Task: estimate the TM result for Ni2SeO in Fmmm, orthorhombic (remark: doubtful: the cell and its end members may not have kept one structure).
Answer: ΔH_mix relative to NiO (P42/mmc) and NiSe (P42/mmc) 246.2 meV atom⁻¹